{"formula": "Sr3CoFe2O9", "sg": "C2/m, No. 12", "xc": "r2SCAN+U", "elastic constant (C46) [GPa]": 7.6}
{"formula": "Sc2AlMoO6", "sg": "R3", "xc": "r2SCAN+U", "elastic constant (C15) [GPa]": -21.8}
{"formula": "Ba3Sb4O", "sg": "P21/c, No. 14", "xc": "r2SCAN+rVV10", "elastic constant (C46) [GPa]": -3.1}
{"formula": "C3H8Cl5N2NaO2Os", "sg": "P-1, No. 2", "xc": "r2SCAN+rVV10", "elastic constant (C11) [GPa]": 24.7, "elastic constant (C12) [GPa]": 9.2, "elastic constant (C13) [GPa]": 10.9, "elastic constant (C22) [GPa]": 26.2, "elastic constant (C23) [GPa]": 15.0, "elastic constant (C33) [GPa]": 37.8}
{"formula": "CaMg14CoO16", "sg": "Pmmm, No. 47", "xc": "r2SCAN+U", "elastic constant (C44) [GPa]": 141, "elastic constant (C55) [GPa]": 137, "elastic constant (C66) [GPa]": 140}
{"formula": "BaMgB2O5", "sg": "P21/c, No. 14", "xc": "DFT (r2SCAN)", "elastic constant (C11) [GPa]": 76.4, "elastic constant (C12) [GPa]": 44.3, "elastic constant (C13) [GPa]": 49.1, "elastic constant (C22) [GPa]": 179, "elastic constant (C23) [GPa]": 54.1, "elastic constant (C33) [GPa]": 178}
{"formula": "LaNbAsO", "sg": "P4/nmm, No. 129", "xc": "DFT (r2SCAN)", "elastic constant (C11) [GPa]": 156, "elastic constant (C12) [GPa]": 95.7, "elastic constant (C13) [GPa]": 63.2, "elastic constant (C33) [GPa]": 132, "elastic constant (C44) [GPa]": 51.7, "elastic constant (C66) [GPa]": 73.6}
{"formula": "Ba2Mn(BO3)2", "sg": "C2/m, No. 12", "xc": "r2SCAN+U", "elastic constant (C44) [GPa]": 16.1, "elastic constant (C55) [GPa]": 26.2, "elastic constant (C66) [GPa]": 58.9, "elastic constant (C15) [GPa]": 10.0, "elastic constant (C25) [GPa]": 4.0, "elastic constant (C35) [GPa]": 2.3}
{"formula": "Sr2Bi2O5", "sg": "P21/c, No. 14", "xc": "DFT (r2SCAN)", "elastic constant (C44) [GPa]": 38.7, "elastic constant (C55) [GPa]": 26.4, "elastic constant (C66) [GPa]": 30.8, "elastic constant (C15) [GPa]": -20.9, "elastic constant (C25) [GPa]": -15.0, "elastic constant (C35) [GPa]": -4.1}
{"formula": "AgAu4Sn", "sg": "C2/m, No. 12", "xc": "DFT (r2SCAN)", "elastic constant (C11) [GPa]": 144, "elastic constant (C12) [GPa]": 117, "elastic constant (C13) [GPa]": 106, "elastic constant (C22) [GPa]": 133, "elastic constant (C23) [GPa]": 112, "elastic constant (C33) [GPa]": 112}
{"formula": "RhPd5Zn6", "sg": "Cmmm, No. 65", "xc": "DFT (r2SCAN)", "elastic constant (C44) [GPa]": 92.3, "elastic constant (C55) [GPa]": 91.8, "elastic constant (C66) [GPa]": 42.9}
{"formula": "La2MnO5", "sg": "P21/c", "xc": "r2SCAN+U", "elastic constant (C44) [GPa]": 85.6, "elastic constant (C55) [GPa]": 84.4, "elastic constant (C66) [GPa]": 64.7, "elastic constant (C15) [GPa]": -27.4, "elastic constant (C25) [GPa]": -2.6, "elastic constant (C35) [GPa]": -8.8}